Simulation summary

[DFT-r2SCAN] MgPdSi (P21/c): unscreened Drude plasma energy = 3.83 eV, smallest principal Drude plasma energy ħω_p = 3.60 eV, lowest plasmon frequency = 16.57 eV, −Re(ε)/Im(ε) at a wavelength of 633 nm = 0.11, percentage of solar radiation absorbed by an opaque slab = 41 %, T_vis of a 10 nm film = 28 %
[DFT-r2SCAN] Mn2RhN (R-3m): unscreened Drude plasma energy = 4.04 eV, lowest plasmon frequency = 10.32 eV, −Re(ε)/Im(ε) at a wavelength of 633 nm = 0.26, percentage of solar radiation absorbed by an opaque slab = 36 %, T_vis of a 10 nm film = 26 %, average interband ε₂ between 800 and 2500 nm = 51
[DFT-r2SCAN] Rh2PtSn4 (R-3m): unscreened Drude plasma energy = 5.67 eV, smallest principal Drude plasma energy ħω_p = 3.80 eV, lowest plasmon frequency = 15.27 eV, −Re(ε)/Im(ε) at a wavelength of 633 nm = 0.05, percentage of solar radiation absorbed by an opaque slab = 40 %, T_vis of a 10 nm film = 32 %
[r²SCAN+rVV10] YSbTe (P4/nmm): unscreened Drude plasma energy = 4.44 eV, smallest principal Drude plasma energy ħω_p = 0.79 eV, lowest plasmon frequency = 15.93 eV, percentage of solar radiation absorbed by an opaque slab = 51 %, T_vis of a 10 nm film = 49 %, bandwidth of hyperbolic dispersion = 0.71 eV
[DFT-r2SCAN] YbCuBi (P63/mmc): unscreened Drude plasma energy = 2.09 eV, smallest principal Drude plasma energy ħω_p = 1.19 eV, lowest plasmon frequency = 12.73 eV, percentage of solar radiation absorbed by an opaque slab = 52 %, T_vis of a 10 nm film = 16 %, bandwidth of hyperbolic dispersion = 0.00 eV
[DFT-r2SCAN] Sc2RhAl8 (P4/mmm): unscreened Drude plasma energy = 4.65 eV, smallest principal Drude plasma energy ħω_p = 3.39 eV, lowest plasmon frequency = 16.16 eV, percentage of solar radiation absorbed by an opaque slab = 42 %, T_vis of a 10 nm film = 18 %, bandwidth of hyperbolic dispersion = 0.00 eV
[DFT-r2SCAN] ScNiRhSi2 (I-4m2): unscreened Drude plasma energy = 3.91 eV, smallest principal Drude plasma energy ħω_p = 3.14 eV, lowest plasmon frequency = 17.77 eV, −Re(ε)/Im(ε) at a wavelength of 633 nm = 0.14, percentage of solar radiation absorbed by an opaque slab = 42 %, T_vis of a 10 nm film = 31 %
[DFT-r2SCAN] Mn2Ge (P-62m): unscreened Drude plasma energy = 3.44 eV, smallest principal Drude plasma energy ħω_p = 3.12 eV, lowest plasmon frequency = 18.99 eV, −Re(ε)/Im(ε) at a wavelength of 633 nm = 0.11, percentage of solar radiation absorbed by an opaque slab = 44 %, T_vis of a 10 nm film = 24 %
[DFT-r2SCAN] ThMg2 (Fd-3m): unscreened Drude plasma energy = 3.70 eV, lowest plasmon frequency = 12.04 eV, −Re(ε)/Im(ε) at a wavelength of 633 nm = 0.59, percentage of solar radiation absorbed by an opaque slab = 27 %, T_vis of a 10 nm film = 19 %, average interband ε₂ between 800 and 2500 nm = 59
[DFT-r2SCAN] YRh3B2 (P6/mmm): unscreened Drude plasma energy = 4.89 eV, smallest principal Drude plasma energy ħω_p = 2.93 eV, lowest plasmon frequency = 12.69 eV, −Re(ε)/Im(ε) at a wavelength of 633 nm = 0.14, percentage of solar radiation absorbed by an opaque slab = 40 %, T_vis of a 10 nm film = 30 %
[DFT-r2SCAN] La2Rh2Ir3B4 (Fmmm): unscreened Drude plasma energy = 2.75 eV, smallest principal Drude plasma energy ħω_p = 1.76 eV, lowest plasmon frequency = 13.34 eV, percentage of solar radiation absorbed by an opaque slab = 49 %, T_vis of a 10 nm film = 23 %, bandwidth of hyperbolic dispersion = 0.04 eV
[DFT-r2SCAN] La4InGe2 (I-42d): unscreened Drude plasma energy = 1.57 eV, smallest principal Drude plasma energy ħω_p = 1.49 eV, lowest plasmon frequency = 12.54 eV, percentage of solar radiation absorbed by an opaque slab = 49 %, T_vis of a 10 nm film = 29 %, bandwidth of hyperbolic dispersion = 0.00 eV
[DFT-r2SCAN] BaSrMg2 (P4/mmm): unscreened Drude plasma energy = 3.68 eV, smallest principal Drude plasma energy ħω_p = 3.59 eV, lowest plasmon frequency = 7.73 eV, −Re(ε)/Im(ε) at a wavelength of 633 nm = 0.23, percentage of solar radiation absorbed by an opaque slab = 38 %, T_vis of a 10 nm film = 37 %
[DFT-r2SCAN] La4Ru2In5 (P2/m): unscreened Drude plasma energy = 3.21 eV, smallest principal Drude plasma energy ħω_p = 2.72 eV, lowest plasmon frequency = 12.10 eV, −Re(ε)/Im(ε) at a wavelength of 633 nm = 0.37, percentage of solar radiation absorbed by an opaque slab = 38 %, T_vis of a 10 nm film = 28 %
[DFT-r2SCAN] V4Mn5Ru (P4/mmm): unscreened Drude plasma energy = 3.57 eV, smallest principal Drude plasma energy ħω_p = 2.93 eV, lowest plasmon frequency = 15.32 eV, percentage of solar radiation absorbed by an opaque slab = 45 %, T_vis of a 10 nm film = 19 %, bandwidth of hyperbolic dispersion = 0.00 eV
[DFT-r2SCAN] MgHf2Zn3 (P4/mmm): unscreened Drude plasma energy = 4.62 eV, smallest principal Drude plasma energy ħω_p = 3.85 eV, lowest plasmon frequency = 14.46 eV, −Re(ε)/Im(ε) at a wavelength of 633 nm = 0.05, percentage of solar radiation absorbed by an opaque slab = 40 %, T_vis of a 10 nm film = 26 %
[DFT-r2SCAN] Ni8GaP2 (P-1): unscreened Drude plasma energy = 3.29 eV, smallest principal Drude plasma energy ħω_p = 2.69 eV, lowest plasmon frequency = 19.87 eV, −Re(ε)/Im(ε) at a wavelength of 633 nm = 0.17, percentage of solar radiation absorbed by an opaque slab = 41 %, T_vis of a 10 nm film = 28 %
[DFT-r2SCAN] Ti6C5 (C2/m): unscreened Drude plasma energy = 3.44 eV, smallest principal Drude plasma energy ħω_p = 3.16 eV, lowest plasmon frequency = 11.68 eV, percentage of solar radiation absorbed by an opaque slab = 51 %, T_vis of a 10 nm film = 25 %, bandwidth of hyperbolic dispersion = 0.00 eV
[DFT-r2SCAN] ZnGa4 (Fmmm): unscreened Drude plasma energy = 11.94 eV, smallest principal Drude plasma energy ħω_p = 10.99 eV, lowest plasmon frequency = 13.52 eV, −Re(ε)/Im(ε) at a wavelength of 633 nm = 3.3, percentage of solar radiation absorbed by an opaque slab = 7 %, T_vis of a 10 nm film = 11 %
[DFT-r2SCAN] Ti5Ta2Nb (Fmm2): unscreened Drude plasma energy = 4.24 eV, smallest principal Drude plasma energy ħω_p = 4.08 eV, lowest plasmon frequency = 18.68 eV, −Re(ε)/Im(ε) at a wavelength of 633 nm = 0.03, percentage of solar radiation absorbed by an opaque slab = 38 %, T_vis of a 10 nm film = 22 %
[DFT-r2SCAN] SrMg2Au2 (I4/mmm): unscreened Drude plasma energy = 5.56 eV, smallest principal Drude plasma energy ħω_p = 5.38 eV, lowest plasmon frequency = 8.27 eV, −Re(ε)/Im(ε) at a wavelength of 633 nm = 0.87, percentage of solar radiation absorbed by an opaque slab = 25 %, T_vis of a 10 nm film = 33 %
[r²SCAN+rVV10] NbSiTe (P4/nmm): unscreened Drude plasma energy = 3.51 eV, smallest principal Drude plasma energy ħω_p = 1.71 eV, lowest plasmon frequency = 18.81 eV, percentage of solar radiation absorbed by an opaque slab = 57 %, T_vis of a 10 nm film = 32 %, bandwidth of hyperbolic dispersion = 0.00 eV
[DFT-r2SCAN] Ca2Zn6Sn (P-3m1): unscreened Drude plasma energy = 4.68 eV, lowest plasmon frequency = 12.20 eV, −Re(ε)/Im(ε) at a wavelength of 633 nm = 0.92, percentage of solar radiation absorbed by an opaque slab = 28 %, T_vis of a 10 nm film = 22 %, bandwidth of hyperbolic dispersion = 0.00 eV
[DFT-r2SCAN] RhAuAl2 (Amm2): unscreened Drude plasma energy = 5.52 eV, smallest principal Drude plasma energy ħω_p = 5.28 eV, lowest plasmon frequency = 18.33 eV, −Re(ε)/Im(ε) at a wavelength of 633 nm = 0.48, percentage of solar radiation absorbed by an opaque slab = 35 %, T_vis of a 10 nm film = 31 %